First-principles data

r2SCAN+D4 gives a (001)-oriented surface of Sc$_{4}$Se$_{3}$SCl$_{4}$ in P2$_{1}$/m a VBM depth below vacuum of 6.42 eV.